When thermally driven ALD of Ni on Ni(111) with nickel 2,4-pentanedionate, Ni(C5H7O2)2, followed by N₂O (doses: 10 Pa for 2 s then 100 Pa for 10 s, with 5 s purges, acac: acetylacetonate) is calculated with a mean-field microkinetic model on r2SCAN+rVV10//rev-vdW-DF2 (worse than guessing on published processes) (remark: this model missed its lab check; the model has no sink for the precursor's carbon, so any that stays limits growth; self-limited growth), the net Ni GPC at 300 °C is 1.6 atoms/nm² and the net Ni GPC at 400 °C is 2.3 atoms/nm².